Simulation summary

Q: What does r2SCAN+D4 give for C2H8AtN (space group C2/m)?
A: The hole eff. mass (directional harmonic avg.) is 1.540 m_e.

Task: estimate the PBEsol result for Ba4O8SbY (space group Cmmm, orthorhombic).
Answer: E_form -2.79 eV atom⁻¹

Q: What does PET-OMAD-S (machine-learned potential) give for Ag4CdLa5 (space group P4/mmm, tetragonal)?
A: The E_form is -0.34 eV atom⁻¹.

Q: What does r2SCAN+rVV10 give for A15 Cr3Pt (at 5 GPa)?
A: The electronic density of states near the Fermi level (within about 0.2 eV) is 1.369 states/eV per atom.

Q: What does LDA give for rock-salt InAs (space group Fm-3m)?
A: The electronic density of states near the Fermi level (within about 0.2 eV) is 0.550 states/eV per atom and the average electron speed at the Fermi level is 8.704 10⁵ m/s.

Task: estimate the SevenNet-0 (machine-learned potential) result for CFKO3Sr (space group P-6m2, hexagonal).
Answer: E_form -2.47 eV atom⁻¹

Q: What does r2SCAN give for Li10P2Se12Si (space group P4_2mc, tetragonal) (uniaxial [100] strain of -1%)?
A: The electron effective mass m* is 0.48 m_e.

Q: What does PBEsol give for AlGa7N4P4 (space group P3m1, trigonal) (remark: doubtful: it includes the strain energy of another functional's geometry)?
A: The E_form is -0.34 eV atom⁻¹.